Simulation summary

Task: estimate the AM05 result for BaHfPb2O6 (space group P4mm).
Answer: calculated VBM–CBM gap 0.43 eV

Q: What does PBEsol+DMFT give for Cs<sub>2</sub>KRuC<sub>6</sub>N<sub>6</sub> (space group Fm-3m)?
A: The calculated VBM–CBM gap is 0.45 eV.